Calculated properties

first TS of In-N cleavage (InN cluster model In(OH)$_2$(H$_2$O)-NHIn(OH)$_2$(H$_2$O), etching species F⁻, aqueous), 3 further explicit waters, etchant at 1 mol/L, a path on which the metal first binds the new group; at this point: In-F forms by ωB97M-V/SMD//B3LYP-D4 => Wiberg index of the developing In···F bond 0.10